DFT results

PbSnTe2 (R-3m), interstitial Mn / the study of a defect (r2SCAN+rVV10, against HSE06's band edges) / interstitial E_f at E_F = E_g/2 (elemental chemical potential): 0.44 eV